DFT results

Within PBEsol, the cobalt nickel silicide Co3NiSi2 [Amm2] is found to have a total magnetic moment per atom of 0.19 μB per atom.

Within r2SCAN, Co [Fm-3m] is found to have a total magnetic moment per atom of 1.86 μB per atom. In experiments on it, the saturation moment per atom is 1.7 μB (fcc, approximate value).

Within LDA, the cobalt nickel carbide CoNiC2 [P4/mmm] (on the lattice of CoNiB2) is found to have a total magnetic moment per atom of 0.21 μB per atom.

the tin vanadium germanide SnV3Ge4 [P-43m] (on the lattice of SnSi3Ge4) was studied in r2SCAN, where its total magnetic moment per atom equals 0.37 μB per atom.